HfVB2 (space group Pmn21) / DFT-PBEsol / lattice constant a: 3.070 Å / lattice constant b: 6.078 Å / lattice constant c: 4.620 Å / density: 9.672 g/cm³ / mean distance to the nearest neighbour: 2.070 Å / shortest distance between two atoms: 1.811 Å
trigonal HfTe2 (space group P-3m1, No. 164), P_{Te}, 1/18 substitution / optB88-vdW / density of states within about 0.4 eV of the Fermi level: 0.242 states/eV per atom
monoclinic HfZrSn2S8 (space group Pm, No. 6), isolated sheet, 1 monolayer / r2SCAN+D3(BJ)-ATM / electron affinity: 5.26 eV
monoclinic Fe2PtNi (space group C2/m, No. 12), (010) surface plane, t_film = 4.0 Å / DFT-PBE / mean distance to the nearest neighbour: 2.446 Å / distance between the film's outermost nuclei: 2.748 Å / shortest distance between two atoms: 2.321 Å
trigonal W3MoSSe7 (space group P3m1, No. 156), Re_{W} (site 3 of 3), 1/9 substitution / DFT (LDA) (remark: doubtful: it includes the strain energy of another functional's geometry) / substitution energy: 1.41 eV
rock-salt PbTe (space group Fm-3m), (001) surface, 6.4 Å film / WC / electron affinity: 3.31 eV; vs lab value: PbTe (Fm-3m): electron affinity 4.6 eV
monoclinic ZrSnSe4 (space group P2/m, No. 10), Ga_{Sn}, biaxial ε∥ = -3% in (100) (parent hex. {0001}), 1/4 substitution / PET-OMat-S (machine-learned potential) (remark: doubtful: it includes the strain energy of another functional's geometry) / substitution energy: 0.11 eV
trigonal Hg2SSe (space group P3m1, No. 156), (11-20) surface plane, t_film = 6.5 Å / DFT-PBE / ionization energy: 5.73 eV
hexagonal perovskite RbNiCl3 / LDA (VWN)+U (remark: not the ground state) / net magnetic moment: 0.40 μB/atom
tetragonal GeSi2N4 (space group I-42d, No. 122) / DFT-PBE / formation energy: -0.66 eV/atom
cubic Sc3AlN (space group Pm-3m, No. 221) / DFT-PBE / density of states within about 0.4 eV of the Fermi level: 0.428 states/eV per atom
rhombohedral Y2LuScO6 (space group R3, No. 146) / DFT-PBE / transverse speed of sound in a polycrystal: 3.413 km/s / elastic Debye temperature: 474.7 K
orthorhombic BaSrZr2O6 (space group Pmn2_1, No. 31) / SevenNet-l3i5 (machine-learned potential) / transverse speed of sound in a polycrystal: 3.665 km/s / elastic Debye temperature: 494.0 K
thortveitite-type Cd2V2O7 / DFT-PBEsol / theoretical band gap: 2.37 eV
orthorhombic PbO (space group Pmn2_1, No. 31) / r2SCAN+D3(BJ) / hole mass (harmonic mean over directions): 3.003 m_e
rhombohedral PbMgSSe (space group R3m, No. 160), (11-20) surface plane, t_film = 6.0 Å / DFT-PBEsol / theoretical smallest direct gap: 0.886 eV